formula  space group  case  theory  result
SnCdZn2O4  P3m1  -  DFT (PBEsol)  density of states within about 0.2 eV of the Fermi energy 0.099 states/eV per atom
Ba2Pt3CuSn4  P-4m2  ε_[001] = +1.5%, uniaxial  r2SCAN meta-GGA  density of states within about 0.2 eV of the Fermi energy 0.483 states/eV per atom; strain energy 1.289 meV per atom; stress along the uniaxial loading direction (positive for tension) 1.173 GPa
InS  I4/mmm  -  WC  density of states within about 0.2 eV of the Fermi energy 0.062 states/eV per atom
TaCoNi2Al4  P4/mmm  -  WC  density of states within about 0.2 eV of the Fermi energy 0.438 states/eV per atom; electron spin polarization in an energy window around E_F 0.85 %; maximum site-projected spin moment 0.715 μ_B